Simulation summary

Calculations on the (11-20) face of Be<sub>6</sub>NiZn [R-3m, No. 166] (7.3 Å thick) with HSE06 yield a work function of 5.03 eV.
With HSE06, we obtain for the (101) surface of Tl2SeCl2Br4 [I4/m] (5.8 Å film) a calculated smallest direct gap of 3.076 eV.
Calculations on the (100) face of Pt<sub>4</sub>Pd<sub>4</sub>Bi [I4/mmm, No. 139] (16.9 Å thick) with BEEF-vdW yield a work function of 5.07 eV.
With rev-vdW-DF2, we obtain for As2S3 [C2] a formation energy of -0.20 eV per atom. When As2S3 (α, orpiment, P21/c) is measured, the formation enthalpy is -85.8 kJ/mol (298.15 K).